Calculated properties

* Cd<sub>4</sub>ZnBe<sub>3</sub>S<sub>8</sub> (No. 7): r2SCAN+rVV10 volume per atom 19.6 Å^3/atom